Formula	System	Method	Remark	Energy relative to AbBcA BcCaB stacking [meV per unit cell]
a bilayer of α-In2Se3 (fourfold side down) in AbBcA AbBcA stacking	sites lettered from the bottom, anions in capitals	HSE06-D3(BJ) on r²SCAN+rVV10 geometries	not checked against measurements; a layer's own planes slip at some shifts, so it may keep its form only by symmetry; sensitive to the layer spacing, which this method didn't relax	157.18